First-principles data

formula; symmetry; theory; magnetization M [Bohr magnetons per atom]
Fe₁₀Ge₃Si₃; P-62m; r2SCAN meta-GGA; 1.30
YRhH₆; R-3m; r2SCAN meta-GGA; 0.00
Y₃Rh₂Sb₃; P2₁/m; r2SCAN meta-GGA; 0.00
BaMnTaN3; Cc; r2SCAN meta-GGA; 0.00